First-principles data

crystal	system	theory	remark	result
Ir(111)-(2×2) with 0.25 ML of O in fcc sites	Ti atom (in Br3Ti; bonded to 3 Br, and to 2 O of the surface) of reacted TiBr4 (split into Br3Ti (on Ir and O) and Br (on Ir)), θ = 0.98 nm⁻²	r²SCAN on r²SCAN+rVV10 geometries	other products may be lower	ground-state Bader charge of Ti 1.96 e; Bader charge on core-ionised Ti, counting the hole's positive charge 1.64 e; adsorbate's uptake of Bader electrons in response to core ionisation (overstates the charge transfer) 1.16
diamond(111) with each topmost C atom bonded to one H atom	band of the bend of CH bonded to three C (mixed with the umbrella of CH3 bonded to Si; 7 modes per cell) at the reacting site after the step C-H* + SiMe3(NMe2) → C-SiMe3* + HNMe2, simulation cell of 0.9 nm²	rev-vdW-DF2	not checked against measurements; the product may have lower forms	IR intensity per cell from the dynamic dipole normal to the surface 10 km/mol
MgO (magnesium oxide)	sodium substituting for magnesium paired with sodium substituting for magnesium (NaMg–NaMg), charge -1, spin 1/2, about C2v symmetry, nucleus: Mg with 6 O at 2.07 to 2.19 Å, 4.49 Å from the atom with the most spin, mean of 2 alike	r²SCAN on HSE06 geometries	HSE06, which gave the structure, may spread the hole too far	²⁵Mg nuclear quadrupole coupling constant 3.27 MHz; net spin within the atom's Voronoi cell 0.001 electrons
amorphous 3:2:1 indium-gallium-zinc oxide	In atom (bonded to 5 O; 3.95 Å from the defect) at an O vacancy holding one H (charge -1; as H on metal; the missing O was bonded to 2 In, 1 Ga and 1 Zn; nearest metals Ga at 2.1 Å, In at 2.1 Å, Zn at 2.5 Å, In at 2.5 Å and In at 3.6 Å)	LAK on r²SCAN geometries	such values missed their lab check, which had only other elements; a learned potential made the glass; metals trap two of the electrons, and in HSE06 such forms are almost never as stable as charge +1; includes a lasting rearrangement of the glass	¹¹⁵In C_Q 241 MHz
V_As defect in the vicinity of the interface between HfO₂ and the Ga-terminated (001) surface of GaAs	interface 1 (HfO₂ on the upper cation-terminated (001) face of GaAs), 4.7 Å into GaAs, bonded to 4 Ga	r2SCAN meta-GGA	one site in one model; not converged with the cell's size; the same calculation in HSE06 missed its lab check	effective correlation energy U_eff at charge state 0 0.00 eV
antiferroelectric ZrPbO₃	niobium substituting for lead (NbPb), Wyckoff 4h site, 8 O neighbours at 2.73 Å on average, chemical potentials of the pure elements	r²SCAN with HSE06 band edges	not checked against measurements	formation energy ΔEf with the Fermi level at the center of the bandgap -2.66 eV; favored charge state for the Fermi level at the gap center 3 e
4H-SiC	zinc substituting for silicon (ZnSi), 4H polytype, -2 charge state at the silicon h site	HSE06 (partly with r²SCAN force constants) + T-matrix	not checked against measurements; the defect's scattering is probably a little low; a charged defect's resonance can depend on the cell's size; from a small supercell, whose images affect the defect strongly	lowest resonant phonon-scattering frequency, sharp or broad, from the scattering phase shifts 5.4 THz
solid Fe(C10H16N)2 (C10H16N has SMILES CC(C)(C)NCc1ccc[cH-]1)	molecular crystal, space group P21, 2 formula units per primitive cell	rev-vdW-DF2	-	mean r(Fe–C) 2.041 angstrom; shortest intermolecular d(H···H) 2.04 angstrom; closest intermolecular C···H contact 2.74 angstrom; shortest intermolecular d(C···C) 3.47 angstrom
Si–O bond cleavage in Si(OSiH₃)(OH)₂-OSiH₃ (a cluster model of SiO₂) by F⁻ in aqueous solution	no additional explicit waters, 1 M etchant, associative pathway	B3LYP-D4/C-PCM	this method missed its lab check; with so few waters the barrier may be far off	increase in Gibbs energy at 25 °C across the pair of points setting the barrier in ωB97M-V 41.6 kJ mol⁻¹
a 3-atom W cluster on Si(100)-(2×1), with one OH and one H on each dimer, and every OH on the same side of the row	lowest form found, including any reaction with the surface	DFT (PBEsol)	the same calculation in r2SCAN+rVV10 missed its lab check; may include a change of the surface itself; an atom lies within the surface; includes the cost of raising sunken adatoms to the surface; it reacts with the surface, and a lower structure may well be missing	Eb = [n E_adatom/slab − E_cluster/slab − (n − 1) E_slab]/n 0.19 eV
a-HfO₂ on a-In₂O₃	In atom (bonded to 4 O at 2.04 to 2.20 Å and 2 F at 2.30 to 2.37 Å; bonded to the added F; 4.4 Å into the amorphous In2O3 from the interface) at an O vacancy with added 2 F (charge 0; 5.5 Å into the amorphous In2O3 from the interface) in a stack	r²SCAN ΔSCF on HSE06 geometries	atoms' shifts narrowly missed their lab check; one small model of the interface; includes a wider rearrangement of the stack	In 3d core-level shift relative to the same atom in the defect-free structure 0.30 eV
zinc blende BAs	hydrogen in an interstitial position (Hᵢ), spin-polarized, total moment 0 μB at charge state +1 and 1 μB at charge state 0	HSE06 hybrid DFT	such values missed their lab check	emission FWHM at 0 K for electron capture in charge state +1 0.25 eV; emission bandwidth at 0 K for hole capture by a center of charge 0 0.14 eV